Simulation summary

crystal & symmetry & case & method & result \\
\hline
ordered W$_{0.5}$Mo$_{0.5}$Rh & Pmm2 & neutral vacancy on the Rh sublattice (V$_\text{Rh}$) (site 2 of 2), supercell size: 32 atoms & AM05 & density of electronic states g(E) within roughly 0.4 eV on either side of the Fermi level 0.810 states/eV per atom \\
TiTaCo2 & P4/mmm & neutral Co vacancy, 32-atom cell & HSE06 hybrid DFT & density of electronic states g(E) within roughly 0.4 eV on either side of the Fermi level 0.375 states/eV per atom \\
hexagonal Ti$_{3}$Sn & - & As-for-Sn substitution (As$_\text{Sn}$), on 1 of 6 sublattice sites & DFT (PBEsol) & density of electronic states g(E) within roughly 0.4 eV on either side of the Fermi level 1.183 states/eV per atom \\
Li$_{2}$BaCd$_{2}$Ge$_{2}$ & R-3m & Pb-for-Ge substitution (Pb$_\text{Ge}$), on 1 of 8 sublattice sites & DFT-LDA & density of electronic states g(E) within roughly 0.4 eV on either side of the Fermi level 0.247 states/eV per atom \\
NbW$_{3}$S$_{6}$Se$_{2}$ & P3m1 & neutral vacancy on the W sublattice (V$_\text{W}$) (site 3 of 3), supercell size: 48 atoms & r2SCAN meta-GGA & density of electronic states g(E) within roughly 0.4 eV on either side of the Fermi level 0.349 states/eV per atom \\
In$_{3}$Au$_{3}$PdSn$_{2}$ & P3m1 & neutral vacancy on the In sublattice (V$_\text{In}$) (6-fold site), supercell size: 36 atoms & HSE06 hybrid DFT & density of electronic states g(E) within roughly 0.4 eV on either side of the Fermi level 0.319 states/eV per atom \\
Ba$_{2}$TiRuO$_{6}$ & P4/mmm & neutral vacancy on the O sublattice (V$_\text{O}$) (next to 1 Ru and 1 Ti), supercell size: 40 atoms & r2SCAN-L & density of electronic states g(E) within roughly 0.4 eV on either side of the Fermi level 0.392 states/eV per atom \\
Sr$_{2}$Cu & I4/mcm & Mn-for-Cu substitution (Mn$_\text{Cu}$), on 1 of 8 sublattice sites & r2SCAN+rVV10 & density of electronic states g(E) within roughly 0.4 eV on either side of the Fermi level 0.799 states/eV per atom; electron spin polarization in an energy window around E$_{F}$ -4.50 %; M$_{tot}$ per cell 4.802 μ_B; maximum spin magnetic moment on a single atom 4.370 μ_B \\